Calculations on orthorhombic Co2FeGdB2 (space group Cmmm, no. 65) with r2SCAN meta-GGA yield a maximum on-site magnetic moment of 7.11 Bohr magnetons, a Js of 0.92 T and an abs((N_↑ − N_↓)/(N_↑ + N_↓)) at EF of 54 %.
With r2SCAN meta-GGA, we obtain for tetragonal Cu3NiYLu5 (space group P4mm, no. 99) (remark: the magnetic order is undecided) a net spin moment of 0.00 Bohr magnetons per atom.